Compound & Space group & Functional & n(Ag 4d) per atom summed over filled states & Silver 4d band centre (filled states only, Fermi level at zero) [eV] \\
\hline
La4ScAg3 & Pmmm & r²SCAN & 9.7 & -4.99 \\